Simulation summary

Crystal, Space group, Case, Theory, Remark, Energy of substitution [eV]
Ti2Sn2S5Se3, #8, "N replacing S (site 3 of 4), 1 in 10", PET-OMat-S (machine-learned potential), -, 1.89
C40 CrSi2, P6222, "Zn substituting for Si, 1 in 18", SevenNet-0+D3(BJ) (machine-learned potential), -, 1.14
CsCl-type FeSi, -, "Au replacing Fe, 1 in 16", optB88-vdW, doubtful: it includes the strain energy of another functional's geometry, 4.07
SnHgS2, #156, "As replacing S (site 1 of 2), 1 in 18", PET-OMat-S (machine-learned potential), -, 1.30
Mg4Zn4S5Se3, #156, "In replacing Zn (site 4 of 4), 1 in 12", vdW-DF2, doubtful: it includes the strain energy of another functional's geometry, 1.47
β-V2O5, P21/m, "Pb substituting for V (4-fold site), 1 in 8", r2SCAN+D3(BJ), -, 7.54
ordered Mg0.5Zn0.5Se, #8, "Cd replacing Zn (site 1 of 4), 1 in 8", r2SCAN meta-GGA, -, 0.19
SrAgCu2Sb2, #164, "La replacing Sr, 1 in 4", r2SCAN meta-GGA, -, -0.69
WAlC2, #156, "Si replacing C (next to 1 Al and 3 W), 1 in 18", r2SCAN meta-GGA, -, 1.42
HfNb2Mo3, P4/mmm, "Ti substituting for Nb, 1 in 8", HSE06 hybrid DFT, doubtful: it includes the strain energy of another functional's geometry, 0.41
BiNbO4, #2, "Au replacing Nb (site 1 of 2), 1 in 4", SevenNet-0 (machine-learned potential), -, 10.21
Ti2CoCu3Al2, Pm, "Hg substituting for Al (5-fold site), 1 in 8", DFT (PBEsol), -, 1.07
Ru5Si3, Pbam, "Co substituting for Ru (next to 7 Ru and 6 Si), 1 in 20", r2SCAN-L, doubtful: it includes the strain energy of another functional's geometry, -0.10
Y4Rh3Pt, #123, "Al replacing Pt, 1 in 4", r2SCAN+SOC, doubtful: it includes the strain energy of another functional's geometry, 1.90
Ba3SrNb2O9, #164, "Zr replacing Nb, 1 in 4", r2SCAN meta-GGA, -, 1.21
CuMn5S8, I-4m2, "Ge substituting for Mn (4-fold site), 1 in 10", SevenNet-0 (machine-learned potential), -, 0.82
HgZn5Te6, R3, "As substituting for Te (site 2 of 4), 1 in 12", DFT (PBEsol), -, 1.12
ordered GaTe0.625S0.375, #156, "Se replacing S (site 2 of 3), 1 in 9", rVV10, -, 0.15
SnGe2Si4, #1, "As replacing Sn (next to 1 Ge, 1 Si and 2 Sn), 1 in 4", r2SCAN meta-GGA, -, -0.13
ordered Sn0.125Ge0.75Si0.125, #8, "Sb replacing Ge (site 4 of 12), 1 in 36", r2SCAN+SOC, doubtful: it includes the strain energy of another functional's geometry, 0.89
NbAu2, #191, "Mg replacing Au, 1 in 18", HSE06 hybrid DFT, -, -0.02
Al2Te2BrI, #8, "As replacing Te (site 1 of 2), 1 in 12", PET-OMAD-S+D3(BJ) (machine-learned potential), -, 0.88
BaIrZnIn, #160, "Cd replacing Zn, 1 in 8", SevenNet-0 (machine-learned potential), -, 0.24
InGaPSb, #8, "Pb replacing In (next to 1 P and 3 Sb), 1 in 9", SCAN+rVV10, doubtful: it includes the strain energy of another functional's geometry, 1.23